Al1 B3 N2 P2, atomically thin sheet, ε_biax = -1.5% in plane by DFT-PBEsol (remark: doubtful) => electron affinity χ 3.79 eV
MgBr2, sheet by PW91 => electron affinity χ 2.69 eV
F4 Si1, atomically thin sheet by PBE0 => electron affinity χ 3.10 eV
S3 Sb4 Se3, atomically thin sheet by DFT (LDA) (remark: doubtful) => electron affinity χ 4.63 eV